{"formula": "ordered PbS0.5Te0.5(11-20) surface", "sg": "P3m1", "case": "d_slab = 6.5 Å", "xc": "DFT-PBE", "remark": "doubtful: it includes the strain energy of another functional's geometry", "surface energy σ [J m-2]": 0.4}
{"formula": "Ga2AlAs2Sb", "sg": "P3m1", "case": "(11-20) surface, 8.4 Å film", "xc": "DFT-PBEsol", "remark": "doubtful: it includes the strain energy of another functional's geometry", "surface energy σ [J m-2]": 0.6}
{"formula": "beta-FeB(001) surface", "sg": "Pnma", "case": "d_slab = 6.0 Å", "xc": "DFT-PBE", "surface energy σ [J m-2]": 2.7}
{"formula": "ordered Sn0.5Ge0.5O2(010) surface", "sg": "P2_12_12", "case": "d_slab = 10.2 Å", "xc": "DFT-PBEsol", "remark": "doubtful: it includes the strain energy of another functional's geometry", "surface energy σ [J m-2]": 1.4}
{"formula": "cubic AlP(110) surface", "case": "d_slab = 7.7 Å", "xc": "DFT (r2SCAN)", "surface energy σ [J m-2]": 1.0}
{"formula": "TiRuO4", "sg": "Cmmm", "case": "(010) surface, 6.6 Å film", "xc": "DFT-PBEsol", "surface energy σ [J m-2]": 0.7}
{"formula": "ordered W0.5Mo0.5(100) surface", "sg": "Cmmm", "case": "d_slab = 6.4 Å", "xc": "EAM (force field)", "surface energy σ [J m-2]": 2.8}
{"formula": "Ti-Pt-Ni-Al compound TiPtNiAl3", "sg": "Amm2", "case": "(010) surface, d_slab = 7.8 Å", "xc": "SevenNet-l3i5 (machine-learned potential)", "surface energy σ [J m-2]": 1.3}
{"formula": "ordered PbS0.5Se0.5(110) surface", "sg": "P4/mmm", "case": "d_slab = 12.0 Å", "xc": "DFT-PBE", "remark": "doubtful: it includes the strain energy of another functional's geometry", "surface energy σ [J m-2]": 0.1}
{"formula": "nickel boride (NiB)", "sg": "Cmcm", "case": "(100) surface, d_slab = 5.8 Å", "xc": "DFT-PBEsol", "surface energy σ [J m-2]": 2.7}
{"formula": "B1 CsCl(110) surface", "case": "d_slab = 4.9 Å", "xc": "PET-OMat-S (machine-learned potential)", "surface energy σ [J m-2]": 0.2}
{"formula": "titanium silicide (TiSi)", "sg": "Cmmm", "case": "(010) surface, d_slab = 6.3 Å", "xc": "DFT-PBE", "surface energy σ [J m-2]": 1.1}
{"formula": "Al3P2As(11-20) surface", "sg": "P3m1", "case": "d_slab = 9.8 Å", "xc": "DFT (r2SCAN)", "remark": "doubtful: it includes the strain energy of another functional's geometry", "surface energy σ [J m-2]": 1.0}
{"formula": "platinum nickel silicide (Pt3NiSi4)", "sg": "P2_1/m", "case": "(010) surface, d_slab = 3.5 Å", "xc": "DFT (r2SCAN)", "surface energy σ [J m-2]": 1.3}
{"formula": "niobium cobalt nickel silicide (NbCoNiSi2)", "sg": "I-4m2", "case": "(100) surface, d_slab = 7.1 Å", "xc": "DFT-PBE", "remark": "doubtful: it includes the strain energy of another functional's geometry", "surface energy σ [J m-2]": 2.4}
{"formula": "barium niobium manganese arsenide (BaNbMnAs2)", "sg": "I-4m2", "case": "(100) surface, d_slab = 6.0 Å", "xc": "DFT-PBEsol", "surface energy σ [J m-2]": 1.3}
{"formula": "ordered Zr0.5Ti0.5Si(010) surface", "sg": "Pmn2_1", "case": "d_slab = 6.8 Å", "xc": "PET-OMat-S (machine-learned potential)", "surface energy σ [J m-2]": 2.2}
{"formula": "ordered TiSe0.5S0.5(11-20) surface", "sg": "P-6m2", "case": "d_slab = 8.2 Å", "xc": "DFT (r2SCAN)", "surface energy σ [J m-2]": 1.1}
{"formula": "pyrite-type PtBi2", "sg": "Pa-3", "case": "(001) surface, 10.1 Å film", "xc": "RPBE", "remark": "doubtful: it includes the strain energy of another functional's geometry", "surface energy σ [J m-2]": 0.5}
{"formula": "hafnium tantalum nitride (HfTaN2)", "sg": "P-6m2", "case": "(11-20) surface, d_slab = 6.0 Å", "xc": "CHGNet 0.3.0 (machine-learned potential)", "surface energy σ [J m-2]": 1.1}
{"formula": "rutile SnO2(001) surface", "sg": "P4_2/mnm", "case": "d_slab = 4.8 Å", "xc": "DFT (r2SCAN)", "surface energy σ [J m-2]": 2.3}
{"formula": "Al3N2As(100) surface", "sg": "Imm2", "case": "d_slab = 8.2 Å", "xc": "DFT-PBE", "surface energy σ [J m-2]": 0.9}
{"formula": "TaWGe2Si2(100) surface", "sg": "C2/m", "case": "d_slab = 4.1 Å", "xc": "MACE-MPA-0 (machine-learned potential)", "surface energy σ [J m-2]": 1.5}
{"formula": "Hf-Au-Cu compound Hf4AuCu", "sg": "C2/m", "case": "(100) surface, d_slab = 5.7 Å", "xc": "PET-OMAD-S (machine-learned potential)", "surface energy σ [J m-2]": 2.5}
{"formula": "CV2", "sg": "P-3m1", "case": "(10-10) surface, 5.0 Å film", "xc": "DFT-PBE", "remark": "doubtful: it includes the strain energy of another functional's geometry", "surface energy σ [J m-2]": 3.4}
{"formula": "low cristobalite (SiO2)", "case": "(001) surface, d_slab = 5.3 Å", "xc": "BKS (force field)", "surface energy σ [J m-2]": 3.1, "measured": "SiO2 (phase not stated): mean surface energy = 0.287 J/m²"}
{"formula": "AlCu", "sg": "R-3m", "case": "(10-10) surface, 5.6 Å film", "xc": "DFT-PBE", "surface energy σ [J m-2]": 1.0}
{"formula": "β-Sn3N4(0001) surface", "sg": "P6_3/m", "case": "d_slab = 6.9 Å", "xc": "DFT-PBE", "surface energy σ [J m-2]": 1.2}
{"formula": "zinc-blende CuCl", "sg": "F-43m", "case": "(110) surface, 9.6 Å film", "xc": "PET-MAD-S 1.6 (machine-learned potential)", "surface energy σ [J m-2]": 0.1}
{"formula": "corundum-type In2S3(0001) surface", "case": "d_slab = 11.7 Å", "xc": "PET-OMat-S (machine-learned potential)", "surface energy σ [J m-2]": 0.1}
{"formula": "fluorite-type CoSi2(111) surface", "case": "d_slab = 15.3 Å", "xc": "DFT (LDA)", "surface energy σ [J m-2]": 1.8}
{"formula": "hcp Rh", "sg": "P63/mmc", "case": "(0001) surface, 8.7 Å film", "xc": "MACE-MPA-0 (machine-learned potential)", "surface energy σ [J m-2]": 1.8}